DFT results

Crystal  System  Method  Remark  Result
bare Ru(0001)  reaction Ru(EtCp)2 → C14H17Ru* + H* (by C-H scission; Ru(EtCp)2 = bis(ethylcyclopentadienyl)ruthenium) at a full inhibitor layer of acetylacetone (enol) (bound by Hacac → C5H7O2* + ½ H2; 2.5 per nm²), 1.57 nm² cell  r²SCAN+rVV10  not checked against measurements; from a constrained structure, not a true saddle; the inhibitors move aside, over an unknown barrier  transition-state energy (relative to the separated reactants) 0.08 eV; activation barrier (from the adsorbed state) 1.03 eV; shift of the transition-state energy by the inhibitor (inhibited less uninhibited surface, each at its best site) 2.37 eV
a-SiO₂ with a surface OH coverage of 4.1 per nm²  reaction [C4H11O2Si]* + Ru(tmm)(CO)3 → [C4H11O2Si]Ru(tmm)(CO)2* + CO (Ru(tmm)(CO)3 = tricarbonyl(trimethylenemethane)ruthenium) at a full inhibitor layer of butyltrihydroxysilane (bound by Si(nBu)(OH)3 + H* → SiC4H11O2* + H2O; 2.8 per nm²), less one molecule per cell,, lateral cell area: 1.45 nm²  rev-vdW-DF2//r²SCAN+rVV10  not checked against measurements; from a constrained structure, not a true saddle; one patch of a glass that a learned potential made; the slab has a lower form  transition-state energy (relative to the separated reactants) 1.24 eV; activation barrier (from the adsorbed state) 1.80 eV
clean tungsten (110) surface  reaction Ru(tmm)(CO)3 → Ru(tmm)(CO)2* + CO* (Ru(tmm)(CO)3 = tricarbonyl(trimethylenemethane)ruthenium) at a full inhibitor layer of pyridine (bound by pyridine → C5H4N* + ½ H2; 4.7 per nm²), less one molecule per cell,, lateral cell area: 1.48 nm²  rev-vdW-DF2//r²SCAN+rVV10  not checked against measurements; from a constrained structure, not a true saddle  transition-state energy (relative to the separated reactants) 1.42 eV; activation barrier (from the adsorbed state) 2.09 eV; shift of the transition-state energy by the inhibitor (inhibited less uninhibited surface, each at its best site) 6.34 eV
a-HfO₂ with a surface OH coverage of 6.7 per nm²  reaction O-[C4H12NSi]* + HfI4 → O-HfI3* + [C4H12NSi]I at a full inhibitor layer of bis(dimethylamino)dimethylsilane (bound by SiMe2(NMe2)2 + H* → SiC4H12N* + C2H7N; 1.7 per nm²), less one molecule per cell,, lateral cell area: 1.19 nm²  HSE06-D3(BJ)//r²SCAN+rVV10  not checked against measurements; one patch of a glass that a learned potential made  transition-state energy (relative to the separated reactants) -0.31 eV; activation barrier (from the adsorbed state) 1.60 eV; reaction energy (from the separated reactants to the adsorbed products) -1.27 eV; reaction energy (from the separated reactants to the separated products) -0.08 eV
hydroxylated m-ZrO₂(1̄11), bridging OH coverage 4.5 nm⁻²  reaction O-[C4H12NSi]* + Ru(EtCp)2 → O-Ru(EtCp)* + [C4H12NSi]EtCp* (Ru(EtCp)2 = bis(ethylcyclopentadienyl)ruthenium) at a full inhibitor layer of bis(dimethylamino)dimethylsilane (bound by SiMe2(NMe2)2 + H* → SiC4H12N* + C2H7N; 2.3 per nm²), less one molecule per cell,, lateral cell area: 1.33 nm²  rev-vdW-DF2//r²SCAN+rVV10  not checked against measurements; from a constrained structure, not a true saddle  transition-state energy (relative to the separated reactants) 5.66 eV; activation barrier (from the adsorbed state) 6.66 eV
(111) face of TiN with a complete NH adlayer in the bulk-continuation nitrogen sites  reaction N-H* + MoCl5 → N-MoCl4* + HCl, lateral cell area: 0.93 nm²  rev-vdW-DF2//r²SCAN+rVV10  r2SCAN+rVV10 missed its lab check on barriers; a lower path may exist  transition-state energy (relative to the separated reactants) -0.32 eV
bare C54-TiSi2(001)  reaction MoCp2H2 → MoH(C5H5)2* + H* (MoCp2H2 = bis(cyclopentadienyl)dihydridomolybdenum), 1.57 nm² cell  rev-vdW-DF2//r²SCAN+rVV10  r2SCAN+rVV10 missed its lab check on barriers; a higher saddle may lie on the way; the slab has a lower form  transition-state energy (relative to the separated reactants) -1.74 eV
a-Al₂O₃ with a surface OH coverage of 7.2 per nm²  reaction O-H* + HfCpCl3 → O-Hf(C5H5)Cl2* + HCl (HfCpCl3 = trichloro(cyclopentadienyl)hafnium), lateral cell area: 1.11 nm²  ωB97M-V//r²SCAN+rVV10  r2SCAN+rVV10 missed its lab check on barriers; a higher saddle may lie on the way; a lower path may exist; one patch of a glass that a learned potential made; other bonds change too; the slab has a lower form  transition-state energy (relative to the separated reactants) -0.88 eV
OH-terminated amorphous Ta₂O₅ (4.7 OH/nm²)  reaction O-H* + AlMe2Cl → O-AlMeCl* + CH4 (first ligand exchange), 1.27 nm² slab cell  r²SCAN+rVV10  this method missed its lab check on barriers; one patch of a glass that a learned potential made  transition-state energy (relative to the separated reactants) -1.64 eV; reverse barrier (from the adsorbed products) 0.70 eV
amorphous Si3N4 with 4.3 NH2 and 4.3 NH per nm²  reaction [C6H4N3]* + HfCl4 → Cl* + [C6H4N3]HfCl3 at a full inhibitor layer of benzotriazole (bound by benzotriazole + NH2* → C6H4N3* + NH3; 3.4 per nm²), less one molecule per cell,, 1.16 nm² cell  ωB97M-V//r²SCAN+rVV10  not checked against measurements; an unconfirmed saddle; its edge-sharing tetrahedra may be unusually reactive; one patch of a glass that a learned potential made; the slab has a lower form  transition-state energy (relative to the separated reactants) -0.85 eV; activation barrier (from the adsorbed state) 0.72 eV
Cu2O(100) with 5.6 bridging OH per nm² (a model of copper's native oxide)  reaction [C4H9O3P]H* + HfCl4 → [C4H9O3P]HfCl3* + HCl at a full inhibitor layer of butylphosphonic acid (bound by BuPO3H2 + OH* → PC4H10O3* + H2O; 5.6 per nm²), 1.43 nm² cell  HSE06-D3(BJ)//r²SCAN+rVV10  not checked against measurements; from a constrained structure, not a true saddle  transition-state energy (relative to the separated reactants) 4.13 eV; activation barrier (from the adsorbed state) 4.50 eV
wurtzite CoO(0001) with 5.7 bridging OH per nm² (a model of cobalt's native oxide)  reaction C5H7O2* + H2O → Hacac + OH* at a full inhibitor layer of acetylacetone (enol) (bound by Hacac + OH* → C5H7O2* + H2O; 2.8 per nm²), 1.40 nm² cell  optB88-vdW//r²SCAN+rVV10  r2SCAN+rVV10 missed its lab check on layers' densities and losses; a higher saddle may lie on the way; a lower path may exist; the saddle may be that of another motion; this method nearly closes the oxide's gap  transition-state energy (relative to the separated reactants) 0.50 eV
silicon-rich hydrogenated amorphous silicon nitride (SiN:H) with 13% H (modelled as Si52N56H16)  reaction Si-N + NH3 → Si-NH2 + H-N of one molecule with one Si-N bond, at one 1.75 Å bond picked for a low transition state, with the attacked Si bonded to 3 N and 1 Si, and the leaving N to 1 H and 2 Si at angles of 109° and 123° to the bond  r²SCAN on r²SCAN+rVV10 geometries  barely checked against measurements; the glass is a bond-switching model; probably about 0.2 eV too low, to judge by coupled cluster on molecules; the attacked bond doesn't fully break  transition-state energy (relative to the free gas and the empty glass) 0.54 eV; activation barrier (from the molecule's lowest state beside the bond) 1.21 eV
clean platinum (111) surface  reaction Hf(NMe2)4 → Hf(NMe2)3* + NMe2* (Hf(NMe2)4 = tetrakis(dimethylamido)hafnium) at a full inhibitor layer of butanethiol (bound by BuSH → C4H9S* + ½ H2; 5.4 per nm²), lateral cell area: 1.67 nm²  optB88-vdW//r²SCAN+rVV10  not checked against measurements; a surface atom is drawn up, over an unknown barrier; from a constrained structure, not a true saddle  transition-state energy (relative to the separated reactants) 2.62 eV; activation barrier (from the adsorbed state) 3.44 eV; shift of the transition-state energy by the inhibitor (inhibited less uninhibited surface, each at its best site) 5.29 eV
a-TiO₂ with a surface OH coverage of 4.1 per nm²  reaction O-H* + Ru(tmm)(CO)3 → O-Ru(CO)3(tmm·H)* (Ru(tmm)(CO)3 = tricarbonyl(trimethylenemethane)ruthenium) at a full inhibitor layer of acetic acid (bound by AcOH + OH* → C2H3O2* + H2O; 4.1 per nm²), less one molecule per cell,, lateral cell area: 1.46 nm²  HSE06-D3(BJ)//r²SCAN+rVV10  not checked against measurements; one patch of a glass that a learned potential made  transition-state energy (relative to the separated reactants) 0.24 eV; activation barrier (from the adsorbed state) 1.16 eV; shift of the transition-state energy by the inhibitor (inhibited less uninhibited surface, each at its best site) 0.02 eV; reaction energy (from the separated reactants to the adsorbed products) -1.07 eV
MgAl₂O₄ (amorphous)  reaction Mg-O + H2O → Mg-OH + H-O of one molecule with one Mg-O bond, at one 2.27 Å bond chosen for a low-lying TS, where the attacked Mg has 5 O neighbors and the leaving O has 2 Al and 2 Mg, at 86°, 89° and 127° to the bond  rev-vdW-DF2 on r²SCAN+rVV10 geometries  barely checked against measurements; a learned potential made the glass; other bonds change too; probably about 0.2 eV too low, to judge by coupled cluster on molecules; the search is unsure in glasses with a metal  transition-state energy (relative to the free gas and the empty glass) -0.31 eV
La₂Si₂O₇ (amorphous)  reaction La-O + H2O → La-OH + H-O of one molecule with one La-O bond, one bond chosen for a low-lying TS, d(La–O) = 2.16 Å, ∠La–O–La = 127° and 138° from this bond, 6 O on the attacked La, 3 La on the leaving O  r²SCAN+rVV10  barely checked against measurements; a learned potential made the glass; probably about 0.2 eV too low, to judge by coupled cluster on molecules; the search is unsure in glasses with a metal; the attacked bond doesn't fully break; a higher saddle may lie on the way  transition-state energy (relative to the free gas and the empty glass) -0.74 eV
Hf₂Si₂O₅N₂ (amorphous)  reaction Hf-N + NH3 → Hf-NH2 + H-N of one molecule with one Hf-N bond, at a typical bond of length 2 Å, where the Hf under attack has 5 O and 1 N neighbors and the departing N has 2 Si and 1 Hf, at 100° and 139° to the bond  PBE0-D3(BJ) on r²SCAN+rVV10 geometries  barely checked against measurements; a learned potential made the glass; other bonds change too; probably about 0.2 eV too low, to judge by coupled cluster on molecules; the search is unsure in glasses with a metal; the attacked bond doesn't fully break; a higher saddle may lie on the way  transition-state energy (relative to the free gas and the empty glass) 1.66 eV
bare Mo(110)  reaction Ru(C6H6)(chd) → Ru(C6H6)* + chd* (Ru(C6H6)(chd) = (benzene)(1,3-cyclohexadiene)ruthenium), 1.12 nm² cell  rev-vdW-DF2//r²SCAN+rVV10  r2SCAN+rVV10 missed its lab check on barriers; from a constrained structure, not a true saddle  transition-state energy (relative to the separated reactants) -3.69 eV
borophosphosilicate glass with three B and two P to 14 Si (modelled as Si28B6P4O75)  reaction B-O + HCl → B-Cl + H-O of one molecule with one B-O bond, at one 1.37 Å bond picked for a low transition state, with the attacked B bonded to 3 O, and the leaving O to 1 B and 1 Si at an angle of 127° to the bond  PBE0-D3(BJ) on r²SCAN+rVV10 geometries  barely checked against measurements; the glass is a bond-switching model; probably about 0.2 eV too low, to judge by coupled cluster on molecules; the attacked bond doesn't fully break  transition-state energy (relative to the free gas and the empty glass) 0.78 eV; activation barrier (from the molecule's lowest state beside the bond) 0.98 eV
clean GaAs(001)-β2(2×4)  reaction AsH3(g) → AsH2* + H* (dissociative adsorption) at the two atoms of one dimer (bare As and bare As), the dimer is a top one, 2.55 nm² cell  r²SCAN+rVV10  this method missed its lab check on barriers; a higher saddle may lie on the way  transition-state energy (relative to the separated reactants) 1.66 eV; reverse barrier 0.39 eV